First-principles data

With SevenNet-l3i5 (machine-learned potential), we obtain for the (100) surface plane of Lu4Hf3O12 (space group P-1, triclinic) (thickness t = 12.0 Å) a surface energy of 1.33 J/m2.
Calculations on the (010) surface plane of Mg8Ag2In (space group Imm2, orthorhombic) (thickness t = 7.1 Å) with HSE06 (remark: doubtful: it includes the strain energy of another functional's geometry) yield a surface energy of 0.74 J/m2.
With HISS, we obtain for the (110) surface plane of Hf2Au3 (space group I4/mmm, tetragonal) (thickness t = 4.9 Å) (remark: doubtful: it includes the strain energy of another functional's geometry) a surface energy of 1.45 J/m2.
Calculations on the (100) surface plane of LaCuIrGe2 (space group I-4m2, tetragonal) (thickness t = 8.3 Å) with LDA (remark: doubtful: it includes the strain energy of another functional's geometry) yield a surface energy of 1.29 J/m2.